{"compound": "dissociation of adsorbed N2H4 into 2 adsorbed NH2 on Mo(110) with 2.7 preadsorbed CH2CHCH2 per nm²", "system": "1.12 nm² cell", "method": "harmonic transition-state theory on r2SCAN+rVV10//rev-vdW-DF2", "remark": "the same calculation in rev-vdW-DF2 missed its lab check on clean surfaces' barriers; any barrier to entering the layer is left out", "log10 of the probability of reaction per impinging gas molecule at 300 °C, provided the layer does not block it": 0.0}